LDA run on C6HF5O in Cc, -2% [100] uniaxial strain (remark: doubtful) finished: hole mass (harmonic mean over directions) = 6.045 m_e
AM05 run on CdMg4Se3Te2 in Cm finished: hole mass (harmonic mean over directions) = 0.590 m_e
r²SCAN run on Sn3GeO8 in Pmmm, +1% biaxial strain in the (010) plane finished: hole mass (harmonic mean over directions) = 1.632 m_e, energy relative to the unstrained cell = 3.443 meV/atom, mean in-plane stress, positive in tension = 5.166 GPa
LDA run on sodium bisulfide in Cmme finished: hole mass (harmonic mean over directions) = 1.285 m_e
r2SCAN+D3(BJ) run on SrPbTeO6 in P312 finished: hole mass (harmonic mean over directions) = 4.592 m_e
optB88-vdW run on C8H12O4 in P-1 (remark: doubtful) finished: hole mass (harmonic mean over directions) = 2.576 m_e
rev-vdW-DF2 run on sulphur in C2/c, at 6 GPa finished: hole mass (harmonic mean over directions) = 1.071 m_e
HSE06 run on ZrGeO4 in I41/a, -0.5% biaxial strain in the (001) plane (remark: doubtful) finished: hole mass (harmonic mean over directions) = 1.416 m_e